Simulation summary

Calculations on cubic LiCsSeO4 (F-43m) with DFT (LDA) yield a mean electronic dielectric constant ε_∞ of 2.415, a static refractive index n(0) averaged over directions of 1.554 and a Δn (n_e − n_o) of 0.000.
With DFT-PBEsol, we obtain for monoclinic K2C4N4IBr (C2/m) a mean electronic dielectric constant ε_∞ of 2.529 and a static refractive index n(0) averaged over directions of 1.590.
With AK13, we obtain for orthorhombic Li2SOH2 (Pmn2_1) a mean electronic dielectric constant ε_∞ of 2.492 and a static refractive index n(0) averaged over directions of 1.579.
With DFT (r2SCAN), we obtain for triclinic Zn6SiGe2O12 (P1) a mean electronic dielectric constant ε_∞ of 3.181 and a static refractive index n(0) averaged over directions of 1.784.